- Cl-terminated Ge(110), reaction SiH2Cl2(g) + Cl* → H* + SiHCl3(g) (exchange with a surface group; the two bonds swap partners) at a surface Ge atom, periodic surface cell, 1.36 nm²: r2SCAN+rVV10 (remark: includes the strain of a crowded layer) H-Ge distance at the transition state (a bond that the reaction forms) 1.73 Å, Si-Cl distance at the transition state (a bond that the reaction forms) 2.27 Å, H-Si distance at the transition state (a bond that the reaction breaks) 1.79 Å, Ge-Cl distance at the transition state (a bond that the reaction breaks) 2.36 Å, lower bound on the transition state's imaginary frequency 133 cm-1